With PBE, we obtain for Ba2TiNbO6 (Fm-3m) a density of 6.29 g/cm³, an energy above competing phases of -16 meV/atom, a cohesive energy of 6.47 eV/atom and a states at Fermi level of 0.23 per eV per atom.

With PBE, we obtain for Ir6Sn5B2 (P-62m) a density of 13.36 g/cm³, an energy above competing phases of -6 meV/atom, a cohesive energy of 5.83 eV/atom and a states at Fermi level of 0.23 per eV per atom.

With PBE, we obtain for KSnP (P6_3mc) a density of 3.45 g/cm³ and a cohesive energy of 2.88 eV/atom.

Calculations on Ni2B6O11 (C2) with r2SCAN+U yield a density of 3.94 g/cm³ and an energy above competing phases of 32 meV/atom.

With r2SCAN+rVV10, we obtain for La2SnS4 (I-42d) a density of 5.24 g/cm³, an energy above competing phases of 48 meV/atom and a cohesive energy of 5.38 eV/atom.

With r2SCAN, we obtain for V2MoO8 (C2/m) a density of 3.94 g/cm³, an energy above competing phases of 66 meV/atom and a cohesive energy of 5.68 eV/atom.

Calculations on tetragonal MnFeAs (P4/nmm) with r2SCAN+rVV10 yield a density of 7.12 g/cm³, an energy above competing phases of 3 meV/atom, a cohesive energy of 4.12 eV/atom and a states at Fermi level of 0.04 per eV per atom.

Calculations on Bi25O24Cl27 (P1) (no spin) with r2SCAN+rVV10 yield a density of 6.54 g/cm³ and a cohesive energy of 3.67 eV/atom.

With r2SCAN, we obtain for NaLiCO3 (P1) a density of 2.33 g/cm³, an energy above competing phases of -4 meV/atom and a cohesive energy of 5.09 eV/atom.

With r2SCAN+U, we obtain for forsterite (Mg2SiO4) (Pnma) (without spin polarization) a density of 3.23 g/cm³. In experiments on Mg2SiO4 (olivine, Pnma), the density is 3.2136 g/cm³ (298 K, X-ray diffraction).

Calculations on TlCuMnTe2 (Cc) with r2SCAN yield a density of 6.85 g/cm³, an energy above competing phases of 21 meV/atom and a cohesive energy of 3.10 eV/atom.

Calculations on Bi2AlTe2BrCl4 (C2/c) with r2SCAN+D4 yield a density of 5.06 g/cm³ and an energy above competing phases of 1 meV/atom.

With r2SCAN, we obtain for LaAlGe (I4_1md) a density of 5.60 g/cm³, an energy above competing phases of -65 meV/atom, a cohesive energy of 4.60 eV/atom and a states at Fermi level of 0.12 per eV per atom.

With r2SCAN, we obtain for Rb2Mn2CrS4 (Ibam) a density of 3.49 g/cm³, an energy above competing phases of 31 meV/atom and a cohesive energy of 3.79 eV/atom.

With r2SCAN, we obtain for Li4PdO3 (Pmmm) a density of 4.05 g/cm³, an energy above competing phases of 68 meV/atom and a cohesive energy of 3.98 eV/atom.

With r2SCAN, we obtain for Mn4Ni3Cu3Be2 (P-6m2) a density of 7.16 g/cm³, a cohesive energy of 4.03 eV/atom and a states at Fermi level of 0.54 per eV per atom.

Calculations on Ca5Pd3Sb2 (P2_1/m) (without spin polarization) with r2SCAN+rVV10 yield a density of 5.22 g/cm³, a cohesive energy of 3.82 eV/atom and a states at Fermi level of 0.33 per eV per atom.

Calculations on Ta3GeC (I4/mcm) with PBE yield a density of 13.53 g/cm³, an energy above competing phases of 264 meV/atom, a cohesive energy of 7.44 eV/atom and a states at Fermi level of 0.69 per eV per atom.

Calculations on NbNiAl (F-43m) with r2SCAN yield a density of 6.25 g/cm³ and a cohesive energy of 5.30 eV/atom.

Calculations on AuPS4 (C2/c) with r2SCAN+rVV10 yield a density of 3.85 g/cm³ and a cohesive energy of 3.46 eV/atom.

With r2SCAN, we obtain for Sr3H5 (P63/mcm) a density of 3.43 g/cm³, an energy above competing phases of 72 meV/atom, a cohesive energy of 2.68 eV/atom and a states at Fermi level of 0.13 per eV per atom.

With r2SCAN, we obtain for CsNa5S3 (P4/nmm) a density of 2.50 g/cm³, an energy above competing phases of 4 meV/atom and a cohesive energy of 2.93 eV/atom.

Calculations on NiThTe (Pnma) with r2SCAN+rVV10 yield a density of 10.10 g/cm³, an energy above competing phases of 57 meV/atom, a cohesive energy of 5.49 eV/atom and a states at Fermi level of 0.27 per eV per atom.

Calculations on rhombohedral LaCoO3 with r2SCAN+U yield a density of 7.05 g/cm³. Experiment gives LaCoO3 (R-3c) a density of 7.3 g/cm³ (perovskite, from unit-cell volume).